Simulation summary

r²SCAN predicts that HgCuSBr in Pbam has a per-atom electron population of the occupied Cu(3d) states of 9.8, a copper 3d band centre (filled states only, valence band top at zero) of -1.58 eV, a per-atom electron population of the occupied Hg(5d) states of 9.9, a mercury 5d band centre (filled states only, valence band top at zero) of -7.33 eV, a per-atom electron population of the occupied S(3p) states of 4.8 and a sulfur 3p band centre (filled states only, valence band top at zero) of -4.31 eV.